First-principles data

Compound & Space group & System & Theory & Remark & Result \\
\hline
tetragonal InCuHf$_2$ & I4/mmm, no. 139 & - & SOGGA & doubtful: it includes the strain energy of another functional's geometry & formation enthalpy -0.2 eV per atom \\
Pb2Sn2SeTe3 & P1 & Sb substituting for Se, 1 in 4 & DFT-HSE06 & - & calculated largest eigenvalue gap in the neighborhood of the Fermi level 0.333 eV; calculated E$_{LUMO}$ − E$_{HOMO}$ 0.000 eV \\
Y2Pd6B & R-3m & (0001) surface, 18.5 Å film & DFT-HSE06 & - & E$_{vac}$ − E$_F$ 4.3 eV \\
orthorhombic Ag$_5$SrSe$_4$ (100) & Immm, no. 71 & 6.3 Å film & DFT-r2SCAN & - & ⟨d$_{NN}$⟩ 2.627 Å; slab thickness between the outermost nuclei 4.779 Å; shortest interatomic contact 2.529 Å \\
triclinic Tl$_2$GeSe$_3$ & P$\bar{1}$, no. 2 & B$_\text{Ge}$, 1 in 6 & DFT-HSE06 & doubtful: it includes the strain energy of another functional's geometry & ΔE$_{sub}$ 1.6 eV \\
rhombohedral GaZnPdCa (11$\bar{2}$0) & R3m, no. 160 & 6.5 Å film & DFT-HSE06 & - & E$_{vac}$ − E$_F$ 3.2 eV \\
cubic strontium aluminum niobate & Fm$\bar{3}$m, no. 225 & Cu$_\text{Nb}$, 1 in 4 & DFT-r2SCAN & - & ΔE$_{sub}$ 12.0 eV \\
cubic MoNbBa$_2$O$_6$ & Fm$\bar{3}$m, no. 225 & Sc$_\text{Mo}$, 1 in 4 & DFT-PBEsol & - & DOS within ~0.4 eV of E$_F$ 0.273 states/eV per atom; spin polarisation of the electronic states near the Fermi level 17.51 %; cell spin magnetic moment 4.771 Bohr magnetons; largest on-site spin moment 0.817 Bohr magnetons \\
zinc-blende InP & F-43m & Ir substituting for In, 1 in 16 & DD-RSH-CAM & - & largest on-site spin moment 0.907 Bohr magnetons \\
tetragonal Al$_5$NiCo$_4$ & P4/mmm, no. 123 & - & MEAM (force field) & - & V/N 12 A^3/atom \\
orthorhombic PbCuAsS$_3$ & Pmn2$_1$, no. 31 & neutral H$_\text{i}$, 24-atom cell, from the pure elements & SCAN+rVV10 & doubtful: it includes the strain energy of another functional's geometry & formation energy 0.8 eV \\
tetragonal MnNb$_8$ (100) & I4/mmm, no. 139 & 19.3 Å film & DFT-HSE06 & doubtful: it includes the strain energy of another functional's geometry & surface formation energy 2.5 J/m^2 \\
In6AlPSb6 & P1 & neutral In vacancy (site 2 of 6), 28-atom cell & DFT-HSE06 & - & calculated largest eigenvalue gap in the neighborhood of the Fermi level 0.452 eV; calculated E$_{LUMO}$ − E$_{HOMO}$ 0.000 eV \\
trigonal Cu$_7$Ag$_2$ & P$\bar{3}$1m, no. 162 & - & DFT-r2SCAN & - & lattice parameter along the a axis 4.581 Å; unit cell dimension c 6.365 Å; D$_{calc}$ 9.481 g/cc; ⟨d$_{NN}$⟩ 2.540 Å; shortest interatomic contact 2.487 Å \\
monoclinic lutetium titanate & C2/m, no. 12 & Hf$_\text{Lu}$, 1 in 6 & PBE0 & - & calculated largest eigenvalue gap in the neighborhood of the Fermi level 4.111 eV; calculated E$_{LUMO}$ − E$_{HOMO}$ 1.637 eV; cell spin magnetic moment 1 Bohr magnetons; largest on-site spin moment 0.329 Bohr magnetons \\
rhombohedral AlInMg$_3$O$_6$ & R3m, no. 160 & neutral V$_\text{O}$ (site 6 of 6), 33-atom cell & WC & - & calculated largest eigenvalue gap in the neighborhood of the Fermi level 1.396 eV; calculated E$_{LUMO}$ − E$_{HOMO}$ 1.396 eV \\